Simulation summary

Compound	Case	Functional	Mean bond length from Cu to the ligand's amide N [Å]	Mean copper–oxygen distance for inner-sphere water ligands [Å]	Count of donated hydrogen bonds to outer-sphere water	Count of accepted hydrogen bonds from outer-sphere water
aqueous [Cu(H2NSO3)(H2O)5]⁺	octahedral, doublet, ligand bound by 1 amide N; ligand, in any protonation state: sulfamate	B3LYP-D4/C-PCM with 12 explicit outer waters	2.077	2.187	10	5